Simulation summary

Within r2SCAN+D4, the (02-21) surface plane of gray antimony (Sb) (remark: perhaps lowered by a distortion) is found to have a surface formation energy of 0.4 J/m².
The (010) surface of Cs3AuPb2Sn2 (Pmmn) was studied in r2SCAN+rVV10, where its surface formation energy equals 0.3 J/m².
The (01-15) surface of BeCrN2 (R3m) (no spin) was studied in r2SCAN meta-GGA (remark: may be polar), where its surface formation energy equals 2.5 J/m².
Within r2SCAN+rVV10, the (11-20) surface plane of Bi2Mg8Te5 (P3m1) is found to have a surface formation energy of 0.5 J/m².
The (21-30) surface of Zr3O (P6222) was studied in r2SCAN meta-GGA, where its surface formation energy equals 1.9 J/m².
The (1 1 0) surface plane of NiIrSbO6 (P42nm) was studied in r2SCAN+U, where its surface formation energy equals 1.4 J/m².
Within r2SCAN meta-GGA, the (1 0 0) surface plane of Ba2Co3O6(O2) (I-42m) (remark: perhaps lowered by a distortion) is found to have a surface formation energy of 0.6 J/m².
The (1 0 0) surface plane of Ta7MnC8 (Fm-3m) was studied in r2SCAN meta-GGA, where its surface formation energy equals 1.5 J/m².
Within r2SCAN meta-GGA, the (10-10) surface plane of YNi2Al3 (P6/mmm) (spin-paired calculation) is found to have a surface formation energy of 1.8 J/m².
The (20-21) surface plane of Fe3Ni (P63/mmc) was studied in r2SCAN meta-GGA, where its surface formation energy equals 1.7 J/m².
Within r2SCAN meta-GGA, the (01-12) surface plane of Fe4In2O9 (P-3c1) is found to have a surface formation energy of 1.2 J/m².
The (011) surface of FeNiSbAs (P21/m) was studied in r2SCAN meta-GGA, where its surface formation energy equals 0.8 J/m².
Within r2SCAN+rVV10, the (1 0 2) surface plane of ZnGaAlSe4 (I-4) is found to have a surface formation energy of 0.7 J/m².
Within r2SCAN meta-GGA, the (2 1 1) surface plane of V5Rh3 (P-4m2) is found to have a surface formation energy of 2.7 J/m².
The (11-20) surface plane of FeN (P63mc) was studied in r2SCAN meta-GGA, where its surface formation energy equals 1.7 J/m².
Within r2SCAN+rVV10, the (321) surface of V3FeCo4 (Im-3m) is found to have a surface formation energy of 3.2 J/m².